r2SCAN+D4 run on Al4GaP2As3 in #160, As(Ga)× defect, simulation box of 70 atoms finished: calculated largest spacing between adjacent energy levels near the Fermi level = 0.907 eV, calculated electronic gap between occupied and empty levels = 0.583 eV
r2SCAN run on NbRb3Se3Te in #160, Rb(i)× defect, 32 atoms per supercell, pure elements as reference finished: formation enthalpy = 0.26 eV
HSE06 run on Fe2CaSi2 in #139, (101)-oriented surface, 7.2-Å-thick slab finished: DOS within ~0.2 eV of EF = 0.334 states/eV per atom, spin polarization near the Fermi level = 26.87 %, maximum local spin moment = 2.742 μB
MACE-MPA-0 (machine-learned potential) run on GaInCo4Y4 in #5 finished: S-wave velocity of the polycrystalline material = 2.352 km/s, ΘD (elastic) = 291.6 K
PBEsol run on SnZn2O4 in #65, (110)-oriented surface, 9.6-Å-thick slab finished: surface energy γ = 0.46 J/m^2
PBEsol run on MgIn2SnO6 in R3 finished: heat of formation = -1.90 eV per atom
HSE06 run on Ge3S2Se4, two-dimensional crystal (remark: doubtful: the result may owe much to the strain of another method's geometry) finished: ionization energy = 5.80 eV
r2SCAN run on V4Pt in R-3m, (10-11) surface, 7.0 Å film finished: DOS within ~0.2 eV of EF = 0.998 states/eV per atom